DFT results

| Formula | Case | Method | Result |
|---|---|---|---|
| [Ta(O2)2(OH)2(H2O)]⁻ dissolved in water | distorted pentagonal bipyramidal, singlet, ligand bound by 4 O; ligand, in any protonation state: peroxide | B3LYP-D4/C-PCM with no outer waters | shortest Ta–O_lig distance 1.994 Å; longest bond length from Ta to the ligand's O 2.015 Å; shortest Ta–O(hydroxide) distance 1.936 Å; longest Ta–O(hydroxide) bond length 1.997 Å; distance between tantalum and the coordinated water oxygen 2.343 Å |
| aqueous [Ta(O2)2(OH)3]²⁻ | distorted pentagonal bipyramidal, singlet, ligand bound by 4 O; ligand, in any protonation state: peroxide | B3LYP-D4/C-PCM with no outer waters | shortest Ta–O_lig distance 2.001 Å; longest bond length from Ta to the ligand's O 2.050 Å; shortest Ta–O(hydroxide) distance 2.006 Å; longest Ta–O(hydroxide) bond length 2.060 Å |
| water-solvated [Ta(O2)(OH)3(H2O)2] complex | distorted pentagonal bipyramidal, singlet, ligand bound by 2 O; ligand, in any protonation state: peroxide | B3LYP-D4/C-PCM with no outer waters | shortest Ta–O_lig distance 1.975 Å; longest bond length from Ta to the ligand's O 1.988 Å; shortest Ta–O(hydroxide) distance 1.953 Å; longest Ta–O(hydroxide) bond length 1.986 Å; distance between tantalum and the coordinated water oxygen 2.304 Å |